We ran HISS on a neutral vanadium monovacancy in Pd1 S2 V1 (space group P-6m2) (supercell of 36 atoms) and found that its density of states within about 0.4 eV of the Fermi level is 0.264 states/eV per atom.
When a neutral Zr-on-Fe antisite (next to 4 Fe and 6 Ga) in ZrFe5Ga7 (space group Cm) (26-atom cell) is calculated with hybrid DFT (HSE06), the density of states within about 0.4 eV of the Fermi level is 0.306 states/eV per atom, the spin polarisation near the Fermi level is -18.97 %, the net spin moment of the cell is 20.55 μB and the largest spin moment on one atom is 2.906 μB.